Computed values

Compound & Space group & Case & Method & Result \\
\hline
tetragonal Al4Ti2Zr & I4/mmm & - & r²SCAN & states at the Fermi level per eV per atom of its element (Zr 4d) 0.93; states at the Fermi level per eV per atom of its element (Ti 3d) 0.97; states at the Fermi level per eV per atom of its element (Al 3p) 0.17 \\
orthorhombic Zn2Cu5Mg & Immm & - & r²SCAN & interband ε2 (3 eV) 7.4; interband ε2 (5 eV) 5.4 \\
monoclinic W2EuCsO8 & C2/c & Eu-151 Mossbauer data & r²SCAN & isomer shift against EuF3 (Eu) 1.0 mm/s \\
monoclinic BiSr2K3O6 & C2/m & - & HSE06 & calculated least direct gap 3.12 eV; calculated band gap with spin-orbit coupling 3.13 eV; calculated least direct gap with spin-orbit coupling 3.15 eV \\